Computed values

According to r2SCAN, a neutral H interstitial in CaAg2IrF8 in P2/m (36-atom cell) has an electronic density of states near the Fermi level (within about 0.4 eV) of 0.290 states/eV per atom, a net μ_spin per cell of 2.189 Bohr magnetons and a maximum local spin moment of 0.632 Bohr magnetons.